DFT results

According to PET-OMAD-S (machine-learned potential), ScGa2N3 [P3m1] (on the lattice of ScIn2N3) has a lowest optical phonon at the zone centre (negative if imaginary) of 106.6 cm⁻¹.

According to PET-MAD-S 1.6 (machine-learned potential), CuAgAl [Imma, orthorhombic] has a lowest optical phonon at the zone centre (negative if imaginary) of -83.27 cm⁻¹.

According to DFT-PBEsol, indium(II) telluride [P6$_{3}$/mmc, hexagonal] has a lowest optical phonon at the zone centre (negative if imaginary) of 65.90 cm⁻¹.

According to MACE-MPA-0 (machine-learned potential), Zn$_{7}$S$_{6}$Se [Imm2, orthorhombic] has a lowest optical phonon at the zone centre (negative if imaginary) of 46.01 cm⁻¹.

At the rev-vdW-DF2 level, rock-salt barium monoselenide [Fm$\bar{3}$m, cubic] (biaxial ε$_{∥}$ = +2.4%, (001) plane) shows a lowest optical phonon at the zone centre (negative if imaginary) of 88.96 cm⁻¹.

At the SevenNet-0 (machine-learned potential) level, Ti2V2WMo [C2/m] shows a lowest optical phonon at the zone centre (negative if imaginary) of 59.99 cm⁻¹.

As measured, unstrained SrTiO3 (Pm-3m) has an electronic permittivity of 6.1 (refractive index squared). At the DFT-PBE level, cubic perovskite strontium titanium oxide (biaxial ε$_{∥}$ = +1.5%, (001) plane) shows a lowest optical phonon at the zone centre (negative if imaginary) of -206.6 cm⁻¹ and a mean electronic relative permittivity of 6.402.

According to DFT-PBEsol, europium dihydride [Fm$\bar{3}$m, cubic] has a lowest optical phonon at the zone centre (negative if imaginary) of 780.6 cm⁻¹.

According to PBE+D3(BJ), ZrPCl [P3m1, trigonal] has a lowest optical phonon at the zone centre (negative if imaginary) of 134.0 cm⁻¹, a mean electronic relative permittivity of 9.934 and a long-wavelength refractive index (mean over directions) of 3.152.

According to PBE+D3(BJ), In$_{2}$SeS [P6$_{3}$mc, hexagonal] has a lowest optical phonon at the zone centre (negative if imaginary) of 19.06 cm⁻¹.

At the r2SCAN+rVV10 level, α-stannous oxide [P4/nmm, tetragonal] shows a lowest optical phonon at the zone centre (negative if imaginary) of 117.3 cm⁻¹.

At the DFT (LDA) level, tetragonal caesium superoxide [I4/mmm, tetragonal] (at a pressure of 6 GPa) shows a lowest optical phonon at the zone centre (negative if imaginary) of 213.9 cm⁻¹.

According to CHGNet 0.3.0 (machine-learned potential), Fe$_{3}$ScO$_{6}$ [R3, rhombohedral] has a lowest optical phonon at the zone centre (negative if imaginary) of 134.4 cm⁻¹.

According to DFT-PBE, Li$_{3}$BIn [Pm$\bar{3}$m, cubic] has a lowest optical phonon at the zone centre (negative if imaginary) of -91.44 cm⁻¹.

According to SevenNet-0 (machine-learned potential), TaScSn$_{2}$O$_{6}$ [P4/mmm, tetragonal] has a lowest optical phonon at the zone centre (negative if imaginary) of -221.6 cm⁻¹.

At the DFT-PBEsol level, Zn$_{2}$Ta [Fd$\bar{3}$m, cubic] shows a lowest optical phonon at the zone centre (negative if imaginary) of 103.4 cm⁻¹.

At the PW91 level, a sheet of antimony(III) sulfide (biaxial in-plane strain ε = +1%) shows a lowest optical phonon at the zone centre (negative if imaginary) of 49.25 cm⁻¹.

At the PET-MAD-S 1.6+D3(BJ) (machine-learned potential) level, SiH [P$\bar{3}$m1, trigonal] shows a lowest optical phonon at the zone centre (negative if imaginary) of 397.5 cm⁻¹.

At the PET-OMat-S+D3(BJ) (machine-learned potential) level, TiCuRbN$_{2}$ [P$\bar{4}$m2, tetragonal] shows a lowest optical phonon at the zone centre (negative if imaginary) of 67.39 cm⁻¹.

At the PET-OMat-S (machine-learned potential) level, AlGaAsSb [P3m1, trigonal] shows a lowest optical phonon at the zone centre (negative if imaginary) of 54.03 cm⁻¹.

According to MACE-MPA-0 (machine-learned potential), NbTiCN [P4/mmm, tetragonal] has a lowest optical phonon at the zone centre (negative if imaginary) of 168.6 cm⁻¹.

According to PET-OMat-S (machine-learned potential), aluminium nitride (biaxial ε$_{∥}$ = +2.4%, (11$\bar{2}$0) plane) has a lowest optical phonon at the zone centre (negative if imaginary) of 232.2 cm⁻¹.

At the r2SCAN+rVV10 level, germanium(II) oxide [P4/nmm, tetragonal] (at a pressure of 1 GPa) shows a lowest optical phonon at the zone centre (negative if imaginary) of 130.4 cm⁻¹.

At the PET-MAD-S 1.6 (machine-learned potential) level, TeMoO$_{6}$ [P4/mmm, tetragonal] shows a lowest optical phonon at the zone centre (negative if imaginary) of -359.8 cm⁻¹.

At the MACE-MPA-0 (machine-learned potential) level, KF [Fm-3m] (+0.8% biaxial strain in the (001) plane) shows a lowest optical phonon at the zone centre (negative if imaginary) of 154.2 cm⁻¹.

At the MACE-MPA-0 (machine-learned potential) level, TaHf$_{2}$ScO$_{8}$ [I$\bar{4}$, tetragonal] shows a lowest optical phonon at the zone centre (negative if imaginary) of 64.06 cm⁻¹.

At the GFN1-xTB (tight binding) level, titanium mononitride (ε = +1.5% along [110], all other strain components zero) shows a lowest optical phonon at the zone centre (negative if imaginary) of 269.2 cm⁻¹.

According to PET-OMat-S (machine-learned potential), PdPt$_{2}$Fe [P4/mmm, tetragonal] (remark: not the ground state) has a lowest optical phonon at the zone centre (negative if imaginary) of 100.4 cm⁻¹.

At the DFT-PBE level, ZnIr$_{2}$B$_{2}$ [I4/mmm, tetragonal] shows a lowest optical phonon at the zone centre (negative if imaginary) of 130.2 cm⁻¹.

According to GFN1-xTB (tight binding), GeSi$_{3}$ [Pmn2$_{1}$, orthorhombic] has a lowest optical phonon at the zone centre (negative if imaginary) of 64.31 cm⁻¹.

According to r2SCAN+D4, InAl$_{3}$As$_{4}$ [P$\bar{4}$3m, cubic] has a lowest optical phonon at the zone centre (negative if imaginary) of 74.92 cm⁻¹.

At the DFT-PBE level, rhombohedral GeSe [R3m] shows a lowest optical phonon at the zone centre (negative if imaginary) of 100.2 cm⁻¹.